Computed values

Ti-In compound Ti3In in Pm-3n, #223 / r²SCAN / r2SCAN logarithmically averaged phonon energy ħω_log 18.0 meV / λ_L (clean limit, r2SCAN) 90 nm / ξ_0 (clean limit, r2SCAN) 64 nm / superconducting gap variation over the Fermi surface (r2SCAN) 33 % / electron–phonon coupling constant times mean square phonon energy in r2SCAN 255 meV²
ThIr2Ge2 in P4/nmm / r²SCAN / r2SCAN logarithmically averaged phonon energy ħω_log 11.0 meV / λ_L (clean limit, r2SCAN) 75 nm / ξ_0 (clean limit, r2SCAN) 54 nm / superconducting gap variation over the Fermi surface (r2SCAN) 47 % / electron–phonon coupling constant times mean square phonon energy in r2SCAN 163 meV²
strontium rhodium iridium boride (Sr2RhIr4B4) in Fmmm, #69 / r²SCAN / r2SCAN logarithmically averaged phonon energy ħω_log 27.2 meV / λ_L (clean limit, r2SCAN) 78 nm / ξ_0 (clean limit, r2SCAN) 36 nm / superconducting gap variation over the Fermi surface (r2SCAN) 90 % / electron–phonon coupling constant times mean square phonon energy in r2SCAN 1101 meV²
Zr-Ti-Tc compound Zr2TiTc2 in I4/mmm, #139 / r²SCAN / r2SCAN logarithmically averaged phonon energy ħω_log 13.4 meV / λ_L (clean limit, r2SCAN) 73 nm / ξ_0 (clean limit, r2SCAN) 7 nm / superconducting gap variation over the Fermi surface (r2SCAN) 68 % / electron–phonon coupling constant times mean square phonon energy in r2SCAN 417 meV² / J_d (clean limit) 282 MA/cm²
LaPtSb in P63mc / r²SCAN / r2SCAN logarithmically averaged phonon energy ħω_log 7.6 meV / electron–phonon coupling constant times mean square phonon energy 23 meV²
PdGaGe in F-43m / r²SCAN / r2SCAN logarithmically averaged phonon energy ħω_log 9.5 meV / λ_L (clean limit, r2SCAN) 35 nm / ξ_0 (clean limit, r2SCAN) 298 nm / superconducting gap variation over the Fermi surface (r2SCAN) 37 % / electron–phonon coupling constant times mean square phonon energy in r2SCAN 128 meV²
lithium boride (Li3B2) in R-3m, #166 / r²SCAN / r2SCAN logarithmically averaged phonon energy ħω_log 41.5 meV / λ_L (clean limit, r2SCAN) 48 nm / ξ_0 (clean limit, r2SCAN) 563 nm / superconducting gap variation over the Fermi surface (r2SCAN) 296 % / electron–phonon coupling constant times mean square phonon energy in r2SCAN 1504 meV²
TiNb2CN2 in P-3m1 / r²SCAN / r2SCAN logarithmically averaged phonon energy ħω_log 19.7 meV / λ_L (clean limit, r2SCAN) 43 nm / ξ_0 (clean limit, r2SCAN) 12 nm / superconducting gap variation over the Fermi surface (r2SCAN) 28 % / electron–phonon coupling constant times mean square phonon energy in r2SCAN 1324 meV²
Hf-Zr-Tc compound HfZrTc2 in Fm-3m, #225 / r²SCAN / r2SCAN logarithmically averaged phonon energy ħω_log 17.6 meV / λ_L (clean limit, r2SCAN) 32 nm / ξ_0 (clean limit, r2SCAN) 2554 nm / electron–phonon coupling constant times mean square phonon energy in r2SCAN 142 meV² / J_d (clean limit) 4 MA/cm²
Ti5ON4 in Immm, #71 / r²SCAN / r2SCAN logarithmically averaged phonon energy ħω_log 26.6 meV / λ_L (clean limit) 40 nm / ξ_0 (clean limit, r2SCAN) 14 nm / superconducting gap variation over the Fermi surface (r2SCAN) 34 % / electron–phonon coupling constant times mean square phonon energy in r2SCAN 1355 meV²
strontium tin phosphide (SrSnP) in P4/nmm, #129 / r²SCAN / r2SCAN logarithmically averaged phonon energy ħω_log 8.7 meV / λ_L (clean limit, r2SCAN) 60 nm / ξ_0 (clean limit, r2SCAN) 515 nm / superconducting gap variation over the Fermi surface (r2SCAN) 64 % / electron–phonon coupling constant times mean square phonon energy in r2SCAN 85 meV²
calcium titanium nitride (CaTi3N4) in R-3m, #166 / r²SCAN / r2SCAN logarithmically averaged phonon energy ħω_log 28.2 meV / λ_L (clean limit, r2SCAN) 66 nm / ξ_0 (clean limit, r2SCAN) 81 nm / superconducting gap variation over the Fermi surface (r2SCAN) 67 % / electron–phonon coupling constant times mean square phonon energy in r2SCAN 895 meV²
lithium calcium silicide (LiCa2Si2) in P4/mbm, #127 / r²SCAN / r2SCAN logarithmically averaged phonon energy ħω_log 19.9 meV / electron–phonon coupling constant times mean square phonon energy in r2SCAN 119 meV²
NaLaCu2Sb2 in P-6m2 / r²SCAN / r2SCAN logarithmically averaged phonon energy ħω_log 10.5 meV / electron–phonon coupling constant times mean square phonon energy in r2SCAN 29 meV²
HfZnAl in Imma / r²SCAN / r2SCAN logarithmically averaged phonon energy ħω_log 16.9 meV / electron–phonon coupling constant times mean square phonon energy in r2SCAN 122 meV²
palladium indium telluride (PdIn2Te3) in P-3m1, #164 / r²SCAN / r2SCAN logarithmically averaged phonon energy ħω_log 9.3 meV / λ_L (clean limit, r2SCAN) 57 nm / ξ_0 (clean limit, r2SCAN) 126 nm / superconducting gap variation over the Fermi surface (r2SCAN) 56 % / electron–phonon coupling constant times mean square phonon energy in r2SCAN 86 meV²
erbium niobium carbide (ErNb4C5) in C2/m, #12 / r²SCAN / r2SCAN logarithmically averaged phonon energy ħω_log 24.3 meV / λ_L (clean limit, r2SCAN) 58 nm / ξ_0 (clean limit, r2SCAN) 24 nm / superconducting gap variation over the Fermi surface (r2SCAN) 19 % / electron–phonon coupling constant times mean square phonon energy in r2SCAN 1370 meV² / J_d (clean limit) 124 MA/cm²
Pd-Hg compound Pd3Hg in I4/mmm, #139 / r²SCAN / r2SCAN logarithmically averaged phonon energy ħω_log 11.0 meV / electron–phonon coupling constant times mean square phonon energy 29 meV²
L10 PtZn / r²SCAN / r2SCAN logarithmically averaged phonon energy ħω_log 12.0 meV / electron–phonon coupling constant times mean square phonon energy in r2SCAN 34 meV²
thallium copper sulfide (TlCu4S3) in P4/mmm, #123 / r²SCAN / r2SCAN logarithmically averaged phonon energy ħω_log 8.9 meV / λ_L (clean limit, r2SCAN) 104 nm / ξ_0 (clean limit, r2SCAN) 2575 nm / electron–phonon coupling constant times mean square phonon energy in r2SCAN 85 meV²
La3PbN in Pm-3m / r²SCAN / r2SCAN logarithmically averaged phonon energy ħω_log 11.4 meV / λ_L (clean limit, r2SCAN) 62 nm / ξ_0 (clean limit, r2SCAN) 208 nm / superconducting gap variation over the Fermi surface (r2SCAN) 36 % / electron–phonon coupling constant times mean square phonon energy in r2SCAN 181 meV² / J_d (clean limit) 13 MA/cm²
YCH in C2/m, #12 / r²SCAN / r2SCAN logarithmically averaged phonon energy ħω_log 31.2 meV / λ_L (clean limit, r2SCAN) 69 nm / ξ_0 (clean limit, r2SCAN) 310 nm / superconducting gap variation over the Fermi surface (r2SCAN) 60 % / electron–phonon coupling constant times mean square phonon energy in r2SCAN 1661 meV²
CaPdSi3 in Cmm2 / r²SCAN / r2SCAN logarithmically averaged phonon energy ħω_log 17.8 meV / λ_L (clean limit, r2SCAN) 59 nm / ξ_0 (clean limit, r2SCAN) 374 nm / superconducting gap variation over the Fermi surface (r2SCAN) 92 % / electron–phonon coupling constant times mean square phonon energy in r2SCAN 276 meV²
Sc3AlN in Pm-3m / r²SCAN / r2SCAN logarithmically averaged phonon energy ħω_log 30.1 meV / electron–phonon coupling constant times mean square phonon energy in r2SCAN 221 meV²
A15 Mo3Sn in Pm-3n, #223 / r²SCAN / r2SCAN logarithmically averaged phonon energy ħω_log 20.6 meV / λ_L (clean limit, r2SCAN) 45 nm / ξ_0 (clean limit, r2SCAN) 422 nm / superconducting gap variation over the Fermi surface (r2SCAN) 39 % / electron–phonon coupling constant times mean square phonon energy in r2SCAN 237 meV²
LaPtIn in P-62m / r²SCAN / r2SCAN logarithmically averaged phonon energy ħω_log 9.8 meV / λ_L (clean limit, r2SCAN) 77 nm / ξ_clean 196 nm / superconducting gap variation over the Fermi surface (r2SCAN) 21 % / electron–phonon coupling constant times mean square phonon energy in r2SCAN 75 meV²
Nb12SnGeSb2 in Fm-3, #202 / r²SCAN / r2SCAN logarithmically averaged phonon energy ħω_log 17.8 meV / λ_L (clean limit, r2SCAN) 107 nm / ξ_0 (clean limit, r2SCAN) 5 nm / superconducting gap variation over the Fermi surface (r2SCAN) 22 % / electron–phonon coupling constant times mean square phonon energy in r2SCAN 512 meV²
YAlSn in Cmcm / r²SCAN / r2SCAN logarithmically averaged phonon energy ħω_log 14.8 meV / electron–phonon coupling constant times mean square phonon energy in r2SCAN 109 meV²
Ru2BeSi in Fm-3m / r²SCAN / r2SCAN logarithmically averaged phonon energy ħω_log 22.3 meV / λ_L (clean limit, r2SCAN) 29 nm / ξ_0 (clean limit, r2SCAN) 721 nm / superconducting gap variation over the Fermi surface (r2SCAN) 72 % / electron–phonon coupling constant times mean square phonon energy in r2SCAN 324 meV²
Lu-Rh-Ir compound Lu2RhIr in Fm-3m, #225 / r²SCAN / r2SCAN logarithmically averaged phonon energy ħω_log 11.7 meV / electron–phonon coupling constant times mean square phonon energy in r2SCAN 11 meV²
Pt-Zn compound Pt7Zn in Fm-3m, #225 / r²SCAN / r2SCAN logarithmically averaged phonon energy ħω_log 10.9 meV / λ_L (clean limit, r2SCAN) 33 nm / ξ_0 (clean limit, r2SCAN) 656 nm / electron–phonon coupling constant times mean square phonon energy in r2SCAN 77 meV² / μ₀H_c(0 K) 12 mT
CaPtSi3 in I4mm / r²SCAN / r2SCAN logarithmically averaged phonon energy ħω_log 20.5 meV / λ_L (clean limit, r2SCAN) 50 nm / ξ_0 (clean limit, r2SCAN) 411 nm / superconducting gap variation over the Fermi surface (r2SCAN) 38 % / electron–phonon coupling constant times mean square phonon energy in r2SCAN 376 meV²